First-principles data

1. Ge(100)-(2×1), with one OH and one H on each dimer, and every OH on the same side of the row, reaction O-H* + Ta(NMe2)5 → O-Ta(NMe2)4* + HNMe2 (first ligand exchange), 1.28 nm² cell: r2SCAN+rVV10 interatomic distance of the newly created Ta-O bond in the reaction product 1.93 Å